- BaCa3Mg4Sb4H4 (space group I4mm): r2SCAN conduction-band effective mass 0.35 mₑ